{"compound": "diamond (C)", "system": "Si(C)-V(C) pair, charge +1, spin 1/2, about C2h symmetry, nucleus: C with 4 C at 1.54 to 1.56 Å, 1.54 Å from the atom with the most spin, mean of 2 alike", "method": "DFT-HSE06", "¹³C hyperfine tensor eigenvalue with the smallest absolute value [MHz]": -5.35, "principal ¹³C hyperfine coupling constant of intermediate magnitude [MHz]": -7.59, "A(¹³C) principal value (largest in magnitude) [MHz]": -8.32, "core contribution to A_iso(¹³C) [MHz]": 0.21}
{"compound": "4H-SiC", "space_group": "P63mc", "system": "Mg on Si's site next to Si on C's site, 4H polytype, charge -1, spin 1/2, on the quasi-cubic site of C and the quasi-cubic site of Si, about C3v symmetry, nucleus: C with 4 Si at 1.87 to 1.89 Å, 5.8 Å from the atom with the most spin, mean of 6 alike", "method": "DFT-HSE06", "¹³C hyperfine tensor eigenvalue with the smallest absolute value [MHz]": 1.38, "principal ¹³C hyperfine coupling constant of intermediate magnitude [MHz]": 1.44, "A(¹³C) principal value (largest in magnitude) [MHz]": 2.39, "core contribution to A_iso(¹³C) [MHz]": -0.15}